CrHfN3Zr in P3m1 by r2SCAN+rVV10 (remark: doubtful: it includes the strain energy of another functional's geometry) => energy of formation -1.63 eV/atom